When the gas-phase dissociation In(tBu)2⁻ → In(tBu)⁻ + tBu is calculated with ωB97M-V//ωB97X-D3(BJ) (remark: not checked against measurements), the dissociation energy at 0 K is 1.87 eV.
When ZrF₃(NH₂)⁺ → NH₂⁺ + ZrF₃ (gas phase) is calculated with ωB97M-V//ωB97X-D3(BJ) (remark: not checked against measurements), the dissociation energy at 0 K is 5.66 eV.
We ran ωB97M-V//ωB97X-D3(BJ) on the gas-phase dissociation CF3C≡CH⁺ → CF3CC + H⁺ (parent molecule: 3,3,3-trifluoropropyne) (remark: not checked against measurements) and found that its dissociation energy at 0 K is 7.69 eV.
We ran ωB97M-V//ωB97X-D3(BJ) on the gas-phase dissociation GaMe2(O2CH)⁻ (rearranged) → GaMe2 + O2CH⁻ (remark: not checked against measurements) and found that its dissociation energy at 0 K is 1.63 eV.